The etch step (*Ge)2(*SiF)SiF + HF(g) → (*Ge)(*SiF)SiF2 + *GeH (HF breaking the Si-Ge back bond; Ge in place of two of the site's Si neighbours) on silicon (100) surface in the 2×1 reconstruction with one fluorine atom at each end of every dimer (1.18 nm² cell) was studied in HSE06-D3(BJ)//r2SCAN+rVV10 (remark: r2SCAN+rVV10 missed its lab check on barriers), where its activation energy from the adsorbed state equals 1.57 eV, its transition-state energy relative to the separated reactants equals 1.26 eV and its reverse activation energy equals 1.71 eV.

The etch step (*O)2SiF2 + CH2F2(g) → (*O)SiF3 + *OCH2F (CH2F2 breaking the Si-O back bond) on α-quartz SiO₂(0001) surface with 9.7 geminal OH groups per nm² (1.44 nm² cell) was studied in HSE06-D3(BJ)//r2SCAN+rVV10 with a CCSD(T) cluster correction (remark: r2SCAN+rVV10 missed its lab check on barriers; a lower path may exist), where its activation energy from the adsorbed state equals 3.38 eV, its transition-state energy relative to the separated reactants equals 3.06 eV and its reverse activation energy equals 1.57 eV.